compound & case & method & remark & isotropic ¹¹⁵In HFCC [MHz] & smallest-magnitude eigenvalue of the In-115 hyperfine matrix [MHz] & ¹¹⁵In A-tensor principal value (middle by absolute value) [MHz] & principal ¹¹⁵In hyperfine coupling constant of greatest magnitude [MHz] \\
\hline
underdense amorphous InGaZnO$_{4}$ of density 5.53 g/cm³ & In atom (neighbours O at 2.05, 2.08, 2.11, 2.20 and 2.25 Å; nearest metal Zn at 3.01 Å; 4.55 Å from the defect) at an O vacancy (charge +1; the missing O was bonded to 3 In and 1 Ga; nearest metals In at 1.8 Å, Ga at 2.0 Å, In at 2.5 Å, In at 2.6 Å and Zn at 3.2 Å) & HSE06 on r²SCAN geometries & not checked against measurements; a learned potential made the glass; this method's Ga and In couplings were 30 to 70% too small in two measured radicals; the isotropic part lacks core polarization; this form is never the stable one in HSE06 & 46.3 & 45.0 & 45.5 & 48.4 \\
indium zinc oxide (amorphous, 5 In per 1 Zn) & In atom (neighbours O at 2.01, 2.07, 2.08 and 2.13 Å; nearest metal In at 3.19 Å; 2.87 Å from the defect) at an O vacancy (charge +1; the missing O was bonded to 3 In and 1 Zn; nearest metals In at 1.7 Å, Zn at 2.4 Å, In at 2.7 Å, In at 2.9 Å and In at 2.9 Å) & r²SCAN & not checked against measurements; a learned potential made the glass; it may ionize in a larger cell; this method's Ga and In couplings were 30 to 70% too small in two measured radicals; the isotropic part lacks core polarization; this form is never the stable one in HSE06 & 190 & 189 & 190 & 192 \\
amorphous In-Zn oxide (In:Zn = 2:1) & In atom (neighbours O at 2.07, 2.09, 2.18 and 2.26 Å; H at 2.33 Å; nearest metal Zn at 2.84 Å; 1.97 Å from the defect) at an O vacancy holding one H (charge 0; as H on metal; the missing O was bonded to 2 In and 1 Zn; nearest metals In at 2.0 Å, In at 2.0 Å, Zn at 3.0 Å, Zn at 3.3 Å and In at 3.7 Å) & r²SCAN & not checked against measurements; a learned potential made the glass; it may ionize in a larger cell; this method's Ga and In couplings were 30 to 70% too small in two measured radicals; the isotropic part lacks core polarization; this form is never the stable one in HSE06 & 352 & 337 & 338 & 382 \\
indium gallium oxide (amorphous, 1 In per 2 Ga) & In atom (neighbours O at 2.03, 2.04, 2.20, 2.22 and 2.30 Å; H at 2.19 Å; nearest metal Ga at 3.07 Å; 2.19 Å from the defect) at an O vacancy holding two H (charge +1; as two H on metals; the missing O was bonded to 1 In and 2 Ga; nearest metals Ga at 1.8 Å, In at 2.4 Å, In at 3.1 Å, Ga at 3.3 Å and Ga at 3.4 Å) & HSE06 on r²SCAN geometries & a learned potential made the glass; this method's Ga and In couplings were 30 to 70% too small in two measured radicals; the isotropic part lacks core polarization; this form is never the stable one in HSE06 & -90.0 & -75.0 & -92.0 & -102 \\
a-InGaZnO (In:Ga:Zn = 5:1:3) & In atom (neighbours O at 2.03, 2.05, 2.10 and 2.12 Å; nearest metal In at 3.18 Å; 2.35 Å from the defect) at an O vacancy (charge +1; the missing O was bonded to 4 In; nearest metals In at 2.0 Å, In at 2.3 Å, In at 2.4 Å, In at 2.6 Å and In at 3.7 Å) & r²SCAN & not checked against measurements; a learned potential made the glass; it may ionize in a larger cell; this method's Ga and In couplings were 30 to 70% too small in two measured radicals; the isotropic part lacks core polarization; this form is never the stable one in HSE06 & 154 & 147 & 149 & 164 \\
a-InGaZnO (In:Ga:Zn = 2:1:1) & In atom (neighbours O at 2.06, 2.15, 2.18, 2.20 and 2.28 Å; nearest metal In at 3.32 Å; 4.73 Å from the defect) at an O vacancy (charge +1; the missing O was bonded to 2 In and 2 Zn; nearest metals Zn at 1.8 Å, Zn at 1.9 Å, In at 2.0 Å, In at 2.4 Å and Ga at 3.7 Å) & HSE06 on r²SCAN geometries & not checked against measurements; a learned potential made the glass; it may ionize in a larger cell; this method's Ga and In couplings were 30 to 70% too small in two measured radicals; the isotropic part lacks core polarization; this form is never the stable one in HSE06 & 170 & 167 & 168 & 175 \\
indium gallium oxide (amorphous, 2 In per 1 Ga) & In atom (neighbours O at 2.09, 2.10, 2.12, 2.16 and 2.24 Å; nearest metal In at 3.16 Å; 5.02 Å from the defect) at an O vacancy holding one H (charge 0; as H on metal; the missing O was bonded to 2 In and 1 Ga; nearest metals In at 1.9 Å, In at 2.0 Å, Ga at 2.7 Å, In at 3.4 Å and In at 3.6 Å) & HSE06 on r²SCAN geometries & not checked against measurements; a learned potential made the glass; it may ionize in a larger cell; this method's Ga and In couplings were 30 to 70% too small in two measured radicals; the isotropic part lacks core polarization; this form is never the stable one in HSE06 & 112 & 108 & 109 & 119 \\
amorphous In-Ga-Zn oxide (In:Ga:Zn = 2:1:2) & In atom (neighbours O at 2.10, 2.12, 2.12, 2.23, 2.28 and 2.46 Å; nearest metal Ga at 2.93 Å; 5.3 Å from the defect) at an O vacancy (charge +1; the missing O was bonded to 2 In and 1 Ga; nearest metals In at 1.7 Å, In at 2.1 Å, Ga at 2.1 Å, Ga at 3.2 Å and Zn at 3.4 Å) & HSE06 on r²SCAN geometries & not checked against measurements; a learned potential made the glass; it may ionize in a larger cell; this method's Ga and In couplings were 30 to 70% too small in two measured radicals; the isotropic part lacks core polarization; this form is never the stable one in HSE06 & 81.3 & 79.0 & 79.0 & 86.0 \\
a-InGaZnO (In:Ga:Zn = 1:1:4) & In atom (neighbours O at 2.08, 2.14, 2.14, 2.15 and 2.21 Å; nearest metal Zn at 3.12 Å; 4.02 Å from the defect) at an O vacancy (charge +1; the missing O was bonded to 1 Ga and 3 Zn; nearest metals Ga at 1.7 Å, Zn at 1.7 Å, Zn at 2.2 Å, Zn at 2.6 Å and Zn at 2.9 Å) & LAK on r²SCAN geometries & not checked against measurements; a learned potential made the glass; the isotropic part lacks core polarization; this form is never the stable one in HSE06 & -22.8 & -22.3 & -22.7 & -23.3 \\
indium gallium oxide (amorphous, 1 In per 1 Ga) & In atom (neighbours O at 2.04, 2.12, 2.16, 2.21 and 2.23 Å; nearest metal Ga at 2.97 Å; 4.86 Å from the defect) at an O vacancy (charge +1; the missing O was bonded to 2 In and 1 Ga; nearest metals Ga at 1.7 Å, In at 1.9 Å, In at 2.7 Å, Ga at 3.1 Å and Ga at 3.2 Å) & r²SCAN & not checked against measurements; a learned potential made the glass; this method's Ga and In couplings were 30 to 70% too small in two measured radicals; the isotropic part lacks core polarization; this form is never the stable one in HSE06 & 71.7 & 68.7 & 69.0 & 77.2 \\
a-InGaZnO (In:Ga:Zn = 3:1:1) & In atom (neighbours O at 2.02, 2.08, 2.08, 2.11 and 2.31 Å; nearest metal Ga at 3.05 Å; 4.03 Å from the defect) at an O vacancy (charge +1; the missing O was bonded to 2 In, 1 Ga and 1 Zn; nearest metals Ga at 1.6 Å, In at 2.2 Å, In at 2.3 Å, Zn at 2.6 Å and Ga at 3.2 Å) & HSE06 on r²SCAN geometries & not checked against measurements; a learned potential made the glass; the structure isn't a minimum in HSE06; it may ionize in a larger cell; this method's Ga and In couplings were 30 to 70% too small in two measured radicals; the isotropic part lacks core polarization; this form is never the stable one in HSE06 & 76.3 & 75.2 & 76.1 & 77.8 \\
a-InGaZnO (In:Ga:Zn = 3:2:1) & In atom (neighbours O at 2.13, 2.16, 2.20, 2.21, 2.23 and 2.36 Å; nearest metal Ga at 3.16 Å; 2.63 Å from the defect) at interstitial H (charge 0; as H on metal; nearest metals Ga at 1.9 Å, In at 2.4 Å, In at 2.5 Å, In at 2.6 Å and Ga at 2.9 Å) & LAK on r²SCAN geometries & a learned potential made the glass; the isotropic part lacks core polarization; this form is never the stable one in HSE06 & -38.4 & -36.0 & -38.0 & -41.1 \\
amorphous In-Ga-Zn oxide (In:Ga:Zn = 4:2:3) & In atom (neighbours O at 2.06, 2.10, 2.11, 2.13 and 2.20 Å; nearest metal In at 3.13 Å; 5.08 Å from the defect) at an O vacancy (charge +1; the missing O was bonded to 1 In, 1 Ga and 1 Zn; nearest metals Ga at 1.9 Å, Zn at 2.3 Å, In at 2.6 Å, Zn at 3.0 Å and In at 3.5 Å) & r²SCAN & not checked against measurements; a learned potential made the glass; it may ionize in a larger cell; this method's Ga and In couplings were 30 to 70% too small in two measured radicals; the isotropic part lacks core polarization; this form is never the stable one in HSE06 & 59.8 & 57.9 & 58.3 & 63.2 \\
amorphous In-Ga-Zn oxide (In:Ga:Zn = 1:3:2) & In atom (neighbours O at 2.05, 2.11, 2.13 and 2.29 Å; nearest metal Ga at 2.90 Å; 4.99 Å from the defect) with the most spin in its sphere at an O vacancy (charge +1; the missing O was bonded to 2 Ga and 1 Zn; nearest metals Zn at 2.0 Å, Ga at 2.3 Å, Ga at 2.4 Å, Ga at 3.0 Å and In at 3.4 Å) & r²SCAN & not checked against measurements; a learned potential made the glass; this method's Ga and In couplings were 30 to 70% too small in two measured radicals; the isotropic part lacks core polarization; this form is never the stable one in HSE06 & 2488 & 2432 & 2440 & 2594 \\
a-InGaZnO (In:Ga:Zn = 2:1:3) & In atom (neighbours O at 2.03, 2.10, 2.30 and 2.44 Å; nearest metal In at 2.99 Å; 1.72 Å from the defect) with the most spin in its sphere at an O vacancy holding one H (charge 0; as H on metal; the missing O was bonded to 2 In, 1 Ga and 1 Zn; nearest metals In at 1.7 Å, In at 1.8 Å, Ga at 2.5 Å, Zn at 2.6 Å and Zn at 3.2 Å) & LAK on r²SCAN geometries & not checked against measurements; a learned potential made the glass; the isotropic part lacks core polarization; this form is never the stable one in HSE06 & 2171 & 2068 & 2074 & 2371 \\
a-InGaZnO (In:Ga:Zn = 4:1:1) & In atom (neighbours O at 2.07, 2.16, 2.18, 2.23 and 2.27 Å; nearest metal In at 3.19 Å; 2.17 Å from the defect) at an O vacancy (charge +1; the missing O was bonded to 4 In; nearest metals In at 2.2 Å, In at 2.2 Å, In at 2.3 Å, In at 2.7 Å and In at 3.8 Å) & HSE06 on r²SCAN geometries & not checked against measurements; a learned potential made the glass; it may ionize in a larger cell; this method's Ga and In couplings were 30 to 70% too small in two measured radicals; the isotropic part lacks core polarization; this form is never the stable one in HSE06 & 836 & 815 & 816 & 877 \\
amorphous In-Ga-Zn oxide (In:Ga:Zn = 1:1:2) & In atom (neighbours O at 2.07, 2.08, 2.14 and 2.15 Å; nearest metal In at 3.00 Å; 2.8 Å from the defect) at an O vacancy holding one H (charge 0; as H on metal; the missing O was bonded to 3 In and 1 Zn; nearest metals Zn at 1.9 Å, In at 2.2 Å, In at 2.8 Å, In at 3.4 Å and Zn at 3.8 Å) & HSE06 on r²SCAN geometries & not checked against measurements; a learned potential made the glass; this method's Ga and In couplings were 30 to 70% too small in two measured radicals; the isotropic part lacks core polarization; this form is never the stable one in HSE06 & 281 & 248 & 249 & 345 \\
amorphous In-Ga-Zn oxide (In:Ga:Zn = 5:1:6) & In atom (neighbours O at 2.02, 2.12, 2.14 and 2.39 Å; nearest metal Zn at 2.93 Å; 1.66 Å from the defect) with the most spin in its sphere at an O vacancy (charge +1; the missing O was bonded to 2 In and 2 Zn; nearest metals In at 1.7 Å, In at 2.1 Å, Zn at 2.4 Å, Zn at 2.7 Å and Zn at 2.9 Å) & LAK on r²SCAN geometries & not checked against measurements; a learned potential made the glass; it may ionize in a larger cell; the isotropic part lacks core polarization; this form is never the stable one in HSE06 & 3270 & 3185 & 3190 & 3436 \\
indium gallium oxide (amorphous, 3 In per 1 Ga) & In atom (neighbours O at 2.10, 2.15, 2.16, 2.19, 2.36 and 2.36 Å; nearest metal In at 3.12 Å; 4.72 Å from the defect) at an O vacancy holding one H (charge 0; as H on metal; the missing O was bonded to 4 In; nearest metals In at 1.9 Å, In at 2.0 Å, In at 2.4 Å, In at 3.8 Å and In at 3.8 Å) & LAK on r²SCAN geometries & not checked against measurements; a learned potential made the glass; it may ionize in a larger cell; the isotropic part lacks core polarization; this form is never the stable one in HSE06 & 129 & 127 & 127 & 134 \\
a-InGaZnO (In:Ga:Zn = 1:4:1) & In atom (neighbours O at 2.04, 2.08, 2.09, 2.13 and 2.16 Å; nearest metal Ga at 2.89 Å; 4.88 Å from the defect) at an O vacancy (charge +1; the missing O was bonded to 1 In, 1 Ga and 1 Zn; nearest metals Ga at 1.7 Å, In at 2.0 Å, Zn at 2.5 Å, Ga at 3.2 Å and Ga at 3.5 Å) & r²SCAN & not checked against measurements; a learned potential made the glass; this method's Ga and In couplings were 30 to 70% too small in two measured radicals; the isotropic part lacks core polarization; this form is never the stable one in HSE06 & 50.8 & 48.6 & 49.2 & 54.7 \\
indium zinc oxide (amorphous, 1 In per 3 Zn) & In atom (neighbours O at 2.03, 2.09, 2.12, 2.24 and 2.26 Å; nearest metal Zn at 3.01 Å; 3.2 Å from the defect) at interstitial H (charge 0; as H on metal; nearest metals Zn at 1.8 Å, Zn at 2.0 Å, In at 2.3 Å, In at 3.0 Å and Zn at 3.1 Å) & LAK on r²SCAN geometries & a learned potential made the glass; the structure isn't a minimum in HSE06; the isotropic part lacks core polarization; this form is never the stable one in HSE06 & -53.2 & -52.9 & -53.0 & -53.7 \\
a-InGaZnO (In:Ga:Zn = 1:3:6) & In atom (neighbours O at 2.10, 2.13, 2.17, 2.18 and 2.20 Å; nearest metal Ga at 3.06 Å; 5.06 Å from the defect) at an O vacancy (charge +1; the missing O was bonded to 1 Ga and 2 Zn; nearest metals Zn at 1.8 Å, Ga at 1.8 Å, Ga at 2.8 Å, Zn at 2.9 Å and Zn at 3.4 Å) & HSE06 on r²SCAN geometries & not checked against measurements; a learned potential made the glass; it may ionize in a larger cell; this method's Ga and In couplings were 30 to 70% too small in two measured radicals; the isotropic part lacks core polarization; this form is never the stable one in HSE06 & 95.0 & 93.0 & 94.0 & 98.0 \\
a-InGaZnO (In:Ga:Zn = 10:1:1) & In atom (neighbours O at 2.11, 2.13, 2.14, 2.19 and 2.27 Å; nearest metal In at 3.12 Å; 5.43 Å from the defect) at an O vacancy holding one H (charge 0; as H on metal; the missing O was bonded to 4 In; nearest metals In at 1.9 Å, In at 2.3 Å, Zn at 2.6 Å, In at 2.8 Å and In at 2.9 Å) & r²SCAN & not checked against measurements; a learned potential made the glass; it may ionize in a larger cell; this method's Ga and In couplings were 30 to 70% too small in two measured radicals; the isotropic part lacks core polarization; this form is never the stable one in HSE06 & 88.2 & 87.5 & 88.1 & 89.0 \\
a-InGaZnO (In:Ga:Zn = 2:3:1) & In atom (neighbours O at 2.09, 2.16, 2.23, 2.25, 2.26 and 2.28 Å; nearest metal Ga at 3.09 Å; 4.36 Å from the defect) at an O vacancy (charge +1; the missing O was bonded to 1 In and 2 Ga; nearest metals Ga at 1.9 Å, In at 2.6 Å, Ga at 2.8 Å, In at 3.2 Å and Ga at 3.5 Å) & LAK on r²SCAN geometries & not checked against measurements; a learned potential made the glass; it may ionize in a larger cell; the isotropic part lacks core polarization; this form is never the stable one in HSE06 & 140 & 139 & 139 & 141 \\
amorphous-phase In$_{2}$O$_{3}$ & In atom (neighbours O at 2.04, 2.10, 2.10 and 2.32 Å; nearest metal In at 3.16 Å; 1.62 Å from the defect) at an O vacancy holding one H (charge 0; as H on metal; the missing O was bonded to 3 In; nearest metals In at 1.6 Å, In at 2.1 Å, In at 2.4 Å, In at 3.1 Å and In at 3.8 Å) & HSE06 on r²SCAN geometries & not checked against measurements; a learned potential made the glass; this method's Ga and In couplings were 30 to 70% too small in two measured radicals; the isotropic part lacks core polarization; this form is never the stable one in HSE06 & 1355 & 1301 & 1306 & 1458 \\
a-InGaZnO (In:Ga:Zn = 1:2:1) & In atom (neighbours O at 2.06, 2.14, 2.15, 2.18, 2.27 and 2.43 Å; nearest metal Zn at 3.11 Å; 4.31 Å from the defect) at an O vacancy (charge +1; the missing O was bonded to 3 Ga; nearest metals Ga at 1.7 Å, Ga at 2.7 Å, Ga at 3.2 Å, Zn at 3.3 Å and Zn at 3.4 Å) & r²SCAN & not checked against measurements; a learned potential made the glass; this method's Ga and In couplings were 30 to 70% too small in two measured radicals; the isotropic part lacks core polarization; this form is never the stable one in HSE06 & 78.4 & 77.6 & 78.3 & 79.3 \\
indium zinc oxide (amorphous, 1 In per 1 Zn) & In atom (neighbours O at 2.06, 2.09, 2.11, 2.11 and 2.29 Å; nearest metal Zn at 3.10 Å; 2.42 Å from the defect) at an O vacancy (charge +1; the missing O was bonded to 3 In; nearest metals In at 2.2 Å, In at 2.2 Å, In at 2.4 Å, Zn at 3.2 Å and Zn at 3.4 Å) & LAK on r²SCAN geometries & not checked against measurements; a learned potential made the glass; it may ionize in a larger cell; the isotropic part lacks core polarization; this form is never the stable one in HSE06 & 104 & 98.0 & 98.0 & 115 \\
indium zinc oxide (amorphous, 1 In per 2 Zn) & In atom (neighbours O at 2.08, 2.16, 2.18, 2.21, 2.28 and 2.31 Å; nearest metal Zn at 3.04 Å; 4.99 Å from the defect) at an O vacancy (charge +1; the missing O was bonded to 4 Zn; nearest metals Zn at 1.9 Å, Zn at 1.9 Å, Zn at 2.0 Å, Zn at 2.4 Å and Zn at 3.4 Å) & LAK on r²SCAN geometries & not checked against measurements; a learned potential made the glass; it may ionize in a larger cell; the isotropic part lacks core polarization; this form is never the stable one in HSE06 & 63.5 & 61.9 & 62.0 & 66.5 \\